Calculated properties

- F-Si(100) surface (2×1, 1 F on each dimer atom), etch step F(g) → F (on the site's own Si), with the surface's Si-Si parted (the first reaction of F• near the Si-Si dimer bond of (*Si)2(*SiF)SiF; biaxially strained by -2%), in-plane cell area of 1.14 nm²: rev-vdW-DF2//r²SCAN+rVV10 (remark: r2SCAN+rVV10 missed its lab check on barriers; a barrierless path may exist; another bond may react more easily; semilocal DFT tends to lower or remove radicals' barriers; the etchant has already bound at the start; the saddle covers only part of the step; the saddle may be that of another motion) reverse barrier 0.56 eV